Simulation summary

1. rhombohedral Ga$_{4}$Au$_{2}$Sc [R$\bar{3}$m, no. 166]: r2SCAN+SOC ΔE$_{f}$ -0.4 eV/atom
2. CdI2-type SiS$_{2}$, uniaxial [11$\bar{2}$0] strain of +0.75%: PBEsol+D3 E$_{strain}$ 0.509 meV/atom, uniaxial stress σ (positive in tension) 1.469 GPa